Within ωB97X-D3(BJ), gaseous NbPhF4 (name: tetrafluoro(phenyl)niobium) is found to have a Hirshfeld partial charge on niobium of 1.04 e, a net Hirshfeld charge of the phenyl ligand of -0.07 e, an algebraically smallest Hirshfeld charge of an individual fluorine atom of -0.25 e and a most positive stockholder (Hirshfeld) charge of any F atom of -0.24 e.